DFT results

| formula | case | functional | remark | result |
|---|---|---|---|---|
| amorphous In-Zn oxide (In:Zn = 2:1) | In atom (bonded to 6 O; 3.00 Å from the defect) at an O vacancy holding two H (charge +2; as one H on metal and a hydroxyl; the missing O was bonded to 4 In; nearest metals In at 1.9 Å, In at 2.0 Å, In at 2.4 Å, In at 2.6 Å and In at 3.3 Å) | DFT (r2SCAN) | such values missed their lab check, which had only other elements; a learned potential made the glass; includes a lasting rearrangement of the glass | quadrupole coupling C_Q of ¹¹⁵In 213 MHz; field-gradient asymmetry η 0.18 |
| indium zinc oxide (amorphous, 1 In per 1 Zn) | In atom (bonded to 4 O; to 5 O without the defect; 2.94 Å from the defect) at interstitial H (charge -1; as H on metal; nearest metals In at 1.8 Å, In at 2.7 Å, Zn at 2.9 Å, In at 2.9 Å and Zn at 3.5 Å) | DFT (r2SCAN) | such values missed their lab check, which had only other elements; a learned potential made the glass; the structure isn't a minimum in HSE06; usually not the lowest form at this charge | quadrupole coupling C_Q of ¹¹⁵In -192 MHz; field-gradient asymmetry η 0.66 |
| indium gallium oxide (amorphous, 2 In per 1 Ga) | In atom (bonded to 6 O; to 5 O without the defect; 2.54 Å from the defect) at an O vacancy (charge +2; the missing O was bonded to 3 In; nearest metals In at 1.8 Å, In at 2.1 Å, In at 2.5 Å, In at 3.3 Å and Ga at 3.3 Å) | DFT (r2SCAN) | such values missed their lab check, which had only other elements; a learned potential made the glass; includes a lasting rearrangement of the glass | quadrupole coupling C_Q of ¹¹⁵In 129 MHz; field-gradient asymmetry η 0.36 |
| amorphous In-Ga-Zn-O (In:Ga:Zn = 1:2:1) | In atom (bonded to 5 O; 3.32 Å from the defect) at an O vacancy (charge +2; the missing O was bonded to 2 In, 1 Ga and 1 Zn; nearest metals In at 2.3 Å, In at 2.5 Å, Ga at 2.5 Å, Zn at 2.5 Å and In at 3.3 Å) | HSE06 on r2SCAN geometries | such values missed their lab check, which had only other elements; a learned potential made the glass | quadrupole coupling C_Q of ¹¹⁵In -127 MHz |
| amorphous In-Ga-Zn-O (In:Ga:Zn = 3:1:1) | In atom (bonded to 5 O at 2.06 to 2.23 Å), defect-free, melt-quenched sample 8 | DFT (r2SCAN) | such values missed their lab check, which had only other elements; a learned potential made the glass | quadrupole coupling C_Q of ¹¹⁵In 226 MHz; field-gradient asymmetry η 0.19 |
| amorphous In-Ga-Zn-O (In:Ga:Zn = 10:1:1) | In atom (with a share of the trapped electrons; neighbours O at 2.13, 2.19, 2.30, 2.35 and 2.58 Å; nearest metal In at 3.20 Å; 2.01 Å from the defect) at an O vacancy (charge 0; the missing O was bonded to 4 In; nearest metals In at 1.8 Å, In at 2.0 Å, In at 2.4 Å, In at 2.7 Å and In at 3.9 Å) | DFT (r2SCAN) | such values missed their lab check, which had only other elements; a learned potential made the glass | quadrupole coupling C_Q of ¹¹⁵In 142 MHz; field-gradient asymmetry η 0.46 |
| amorphous In-Ga-Zn oxide (In:Ga:Zn = 4:1:1) | In atom (bonded to 6 O; 2.68 Å from the defect) at interstitial H (charge -1; as a hydroxyl; nearest metals Ga at 2.5 Å, Ga at 2.5 Å, In at 2.6 Å, In at 2.7 Å and In at 2.8 Å) | HSE06 on r2SCAN geometries | such values missed their lab check, which had only other elements; a learned potential made the glass; the structure isn't a minimum in HSE06; metals trap two of the electrons, and in HSE06 such forms are almost never as stable as charge +1 | quadrupole coupling C_Q of ¹¹⁵In -259 MHz |
| amorphous In₂O₃ | In atom (bonded to 6 O at 2.12 to 2.42 Å), defect-free, melt-quenched sample 6 | DFT (r2SCAN) | such values missed their lab check, which had only other elements; a learned potential made the glass | quadrupole coupling C_Q of ¹¹⁵In 155 MHz; field-gradient asymmetry η 0.51 |
| indium zinc oxide (amorphous, 5 In per 1 Zn) | In atom (bonded to 6 O; to 5 O without the defect; 2.75 Å from the defect) at interstitial H (charge +1; as a hydroxyl; nearest metals Zn at 2.4 Å, In at 2.6 Å, Zn at 2.7 Å, In at 2.7 Å and In at 2.8 Å) | HSE06 on r2SCAN geometries | such values missed their lab check, which had only other elements; a learned potential made the glass | quadrupole coupling C_Q of ¹¹⁵In -251 MHz |
| amorphous In-Ga-Zn-O (In:Ga:Zn = 3:2:1) | In atom (bonded to 6 O; 2.92 Å from the defect) at an O vacancy (charge +2; the missing O was bonded to 4 In; nearest metals In at 2.3 Å, In at 2.5 Å, In at 2.6 Å, In at 2.9 Å and In at 3.2 Å) | LAK on r2SCAN geometries | such values missed their lab check, which had only other elements; a learned potential made the glass | quadrupole coupling C_Q of ¹¹⁵In 197 MHz |
| indium gallium oxide (amorphous, 1 In per 2 Ga) | In atom (bonded to 4 O; to 5 O without the defect; 2.86 Å from the defect) at an O vacancy holding two H (charge 0; as two H on metals; the missing O was bonded to 2 In and 1 Ga; nearest metals Ga at 1.9 Å, Ga at 2.7 Å, In at 2.9 Å, Ga at 3.2 Å and In at 3.3 Å) | HSE06 on r2SCAN geometries | such values missed their lab check, which had only other elements; a learned potential made the glass | quadrupole coupling C_Q of ¹¹⁵In -190 MHz |
| amorphous In-Ga-Zn-O (In:Ga:Zn = 2:3:1) | In atom (bonded to 5 O at 2.07 to 2.17 Å) (the higher in coupling of 2 such), defect-free, melt-quenched sample 5 | HSE06 on r2SCAN geometries | such values missed their lab check, which had only other elements; a learned potential made the glass | quadrupole coupling C_Q of ¹¹⁵In 156 MHz |
| indium gallium oxide (amorphous, 1 In per 1 Ga) | In atom (bonded to 5 O; 3.84 Å from the defect) at an O vacancy (charge +2; the missing O was bonded to 1 In and 2 Ga; nearest metals Ga at 1.8 Å, Ga at 2.3 Å, In at 2.5 Å, In at 3.1 Å and In at 3.4 Å) | LAK on r2SCAN geometries | such values missed their lab check, which had only other elements; a learned potential made the glass | quadrupole coupling C_Q of ¹¹⁵In 408 MHz |
| indium gallium oxide (amorphous, 3 In per 1 Ga) | In atom (bonded to 7 O; to 6 O without the defect; 2.82 Å from the defect) at interstitial H (charge -1; as a hydroxyl; nearest metals In at 2.5 Å, In at 2.5 Å, In at 2.6 Å, In at 2.8 Å and In at 3.2 Å) | LAK on r2SCAN geometries | such values missed their lab check, which had only other elements; a learned potential made the glass; metals trap two of the electrons, and in HSE06 such forms are almost never as stable as charge +1; includes a lasting rearrangement of the glass; the sign means little, as η is near 1 | quadrupole coupling C_Q of ¹¹⁵In 120 MHz |
| amorphous In-Ga-Zn-O (In:Ga:Zn = 2:1:2) | In atom (bonded to 5 O; 3.53 Å from the defect) at interstitial H (charge +1; as a hydroxyl; nearest metals Zn at 2.3 Å, Ga at 2.5 Å, Zn at 2.5 Å, In at 2.7 Å and Ga at 2.9 Å) | DFT (r2SCAN) | such values missed their lab check, which had only other elements; a learned potential made the glass | quadrupole coupling C_Q of ¹¹⁵In 226 MHz; field-gradient asymmetry η 0.20 |
| amorphous In-Ga-Zn-O (In:Ga:Zn = 5:1:6) | In atom (bonded to 6 O; 3.16 Å from the defect) at interstitial H (charge +1; as a hydroxyl; nearest metals In at 2.4 Å, Zn at 2.5 Å, In at 2.6 Å, In at 2.7 Å and In at 3.0 Å) | LAK on r2SCAN geometries | such values missed their lab check, which had only other elements; a learned potential made the glass; the sign means little, as η is near 1 | quadrupole coupling C_Q of ¹¹⁵In -127 MHz |
| amorphous In-Ga-Zn-O (In:Ga:Zn = 1:4:1) | In atom (bonded to 6 O; 2.80 Å from the defect) at interstitial H (charge +1; as a hydroxyl; nearest metals Ga at 2.3 Å, Zn at 2.3 Å, Ga at 2.4 Å, Ga at 2.5 Å and In at 2.8 Å) | HSE06 on r2SCAN geometries | such values missed their lab check, which had only other elements; a learned potential made the glass; the sign means little, as η is near 1 | quadrupole coupling C_Q of ¹¹⁵In 202 MHz |
| indium gallium oxide (amorphous, 1 In per 5 Ga) | In atom (bonded to 6 O; 2.77 Å from the defect) at interstitial H (charge +1; as a hydroxyl; nearest metals Ga at 2.4 Å, Ga at 2.5 Å, Ga at 2.6 Å, In at 2.8 Å and Ga at 2.8 Å) | LAK on r2SCAN geometries | such values missed their lab check, which had only other elements; a learned potential made the glass | quadrupole coupling C_Q of ¹¹⁵In -118 MHz |
| indium zinc oxide (amorphous, 1 In per 2 Zn) | In atom (bonded to 6 O at 2.12 to 2.43 Å), defect-free, melt-quenched sample 7 | HSE06 on r2SCAN geometries | such values missed their lab check, which had only other elements; a learned potential made the glass | quadrupole coupling C_Q of ¹¹⁵In 139 MHz |
| amorphous InGaZnO₄ | In atom (bonded to 4 O and 1 H; to 4 O without the defect; 1.81 Å from the defect) at an O vacancy with one H 3.5 Å away (charge -1; as H on metal; the missing O was bonded to 3 In and 1 Ga; the metals nearest to the vacant site are In at 1.6 Å, In at 1.8 Å, In at 2.2 Å, Zn at 3.5 Å and Ga at 3.6 Å) | HSE06 on r2SCAN geometries | such values missed their lab check, which had only other elements; a learned potential made the glass; metals trap two of the electrons, and in HSE06 such forms are almost never as stable as charge +1 | quadrupole coupling C_Q of ¹¹⁵In -198 MHz |